Computed values

## HfV$_{2}$SiC$_{4}$ (P3m1, No. 156)
HSE06 results
calculated band gap: 0.00 eV

## Sc$_{3}$FeO (Pm$\bar{3}$m, No. 221)
SOGGA11 results
magnetic moment: 0.22 μB per atom

## RbTcF$_{6}$ (Fm$\bar{3}$m, No. 225), +3% isotropic strain within the (110) plane
LDA results
energy relative to the unstrained cell: 2.776 meV/atom
mean in-plane stress, positive in tension: 0.595 GPa

## Ga3PSb2 (P3m1)
optB86b-vdW results
density of states within about 0.2 eV of the Fermi level: 0.050 states/eV per atom

## Ca$_{2}$ThS$_{4}$ (Cmmm, No. 65), -4.5% axial strain along [001] at fixed cross-section
PET-MAD-S 1.6 (machine-learned potential) results
energy relative to the unstrained cell: 21.34 meV/atom
uniaxial stress, positive in tension: -5.721 GPa

## Na$_{2}$HOBr (P2$_{1}$/m, No. 11)
r²SCAN results
volume: 16.6 Å³ per atom

## Si$_{3}$GeSn$_{2}$ (I$\bar{4}$m2, No. 119), +1% isotropic strain within the (001) plane
PBEsol+SOC results
energy relative to the unstrained cell: 1.716 meV/atom
mean in-plane stress, positive in tension: 1.058 GPa

## ScZrV2P2 (I4mm)
r²SCAN results
density of states within about 0.2 eV of the Fermi level: 0.391 states/eV per atom